Simulation summary

Within r²SCAN, NbOI₂-structured monolayer NbOCl₂ (ε_xx = ε_yy = -4%, geometry optimized from a polar structure) (remark: not checked against measurements; it has no polar well) is found to have a lattice constant along the metal-oxygen chain axis of 3.726 Å, a lattice constant along the halogen-bridged axis of 6.444 Å, a thickness between the outermost atomic planes of 3.95 Å, a metal dimerization (long minus short metal-metal distance across the halogen bridges) of 0.715 Å, a 2D stress along the metal-oxygen chain axis (positive if tensile) of -6.78 N/m and a 2D stress along the halogen-bridged axis (positive if tensile) of -3.29 N/m.